Q: What does r²SCAN give for W substituting for Mo in VMoC in I-4m2 (25% W)?
A: The density of states within about 0.4 eV of the Fermi energy is 0.702 states/eV per atom.

Task: estimate the PBEsol result for the calcium difluoride(110) surface in Fm$\bar{3}$m, #225 (t$_{film}$ = 9.4 Å).
Answer: E$_{vac}$ − E$_{CBM}$ 0.85 eV

Task: estimate the LDA result for a sheet of PbSnO2 in P4/nmm (1 layer) (remark: doubtful).
Answer: ionization energy 4.54 eV

Q: What does r2SCAN+rVV10 give for a two-dimensional (2D) nanosheet of PbS$_2$Sn in Amm2, #38 (2-layer slab)?
A: The nearest-neighbor distance averaged over all atoms is 2.611 Å, the vertical distance between the top and bottom atoms is 8.732 Å and the average interlayer spacing is 5.849 Å.

Q: What does r2SCAN+D3(BJ) give for CdCuO$_4$Sn$_2$ in P4mm, #99?
A: The density of states within about 0.4 eV of the Fermi energy is 0.211 states/eV per atom.

Q: What does PBEsol give for the (010) surface of FeNiB2 in Pmc21 (11.7 Å film) (remark: doubtful)?
A: The E$_{surf}$ is 3.16 J m⁻².

Q: What does rigid-ion Morse (force field) give for MgO$_6$SiSnZn in R3, #146?
A: The atomic volume is 10.2 Å^3/atom.

Task: estimate the PBEsol result for Pb$_2$SeTe in P4/mmm, #123 (remark: doubtful: it includes the strain energy of another functional's geometry).
Answer: energy relative to the composition-weighted average of PbSe and PbTe in their Fm$\bar{3}$m forms 37.61 meV per atom

Task: estimate the LDA result for a neutral native Ga interstitial in Ga$_2$MgSc$_2$ in P4/mbm, #127 (supercell size: 30 atoms, reference: pure elements) (remark: doubtful: it includes the strain energy of another functional's geometry).
Answer: formation enthalpy 0.40 eV

Task: estimate the rVV10 result for O$_4$Pt$_4$S$_3$Se in P3m1, #156.
Answer: bulk modulus B$_0$ 81 GPa

Task: estimate the rev-vdW-DF2 result for the GaN$_3$Sc$_2$(10$\bar{1}$0) surface in P$\bar{3}$m1, #164 (t$_{film}$ = 8.1 Å).
Answer: ionization energy 4.48 eV

Q: What does PET-OMAD-S (machine-learned potential) give for Al$_4$GaInP$_6$ in C222, #21?
A: The bulk modulus B$_0$ is 79 GPa.

Q: What does SevenNet-0+D3(BJ) (machine-learned potential) give for a neutral vacant In site in ZB indium monoarsenide (in the indium-rich limit, using a cell of 32 atoms)?
A: The formation enthalpy is 1.61 eV.

Q: What does revPBE give for GeHfO4 in P63mc?
A: The formation enthalpy is -2.27 eV atom⁻¹.

Q: What does PBEsol give for MgZn in Amm2, #38?
A: The density of states within about 0.4 eV of the Fermi energy is 0.307 states/eV per atom.

Task: estimate the PBEsol result for Al$_2$Cd in Immm, #71.
Answer: transverse acoustic velocity v$_T$ in polycrystalline form 1.742 km/s and elastic Debye temperature θ$_D$ 222.7 K

Q: What does PBEsol give for SnSi2Ge3 in Cmc21?
A: The bulk modulus B$_0$ is 71 GPa.

Task: estimate the PBEsol result for As$_2$Cd$_2$Eu in P$\bar{3}$m1, #164.
Answer: spin polarisation in the vicinity of the Fermi level 75.34 % and maximum atom-resolved spin moment 6.767 Bohr magnetons

Q: What does r²SCAN give for the LuO$_3$Y(11$\bar{2}$0) surface in P3m1, #156 (t$_{film}$ = 7.3 Å)?
A: The calculated minimum direct band gap is 3.246 eV.

Q: What does PBEsol give for the BiIn$_2$P(11$\bar{2}$0) surface in R3m, #160 (t$_{film}$ = 8.8 Å)?
A: The E$_{surf}$ is 0.34 J m⁻².

Task: estimate the HSE06@PBE result for the zirconium(IV) silicate(100) surface in I$\bar{4}$m2, #119 (t$_{film}$ = 3.8 Å).
Answer: E$_{vac}$ − E$_{CBM}$ 3.06 eV

Task: estimate the PBEsol result for Pd3Pb2S2 in R-3m.
Answer: unit cell dimension a 5.939 Å and unit-cell edge length c 13.82 Å

Task: estimate the PBE result for the zinc silicon nitride(11$\bar{2}$0) surface in R$\bar{3}$m, #166 (t$_{film}$ = 8.5 Å).
Answer: E$_{vac}$ − E$_{CBM}$ 4.07 eV

Task: estimate the PBEsol result for CrPtTe$_2$ in P$\bar{3}$m1, #164.
Answer: unit cell dimension a 4.183 Å, unit-cell edge length c 5.571 Å, ρ 9.881 g/cm3, nearest-neighbor distance averaged over all atoms 2.764 Å and minimum nearest-neighbour distance 2.757 Å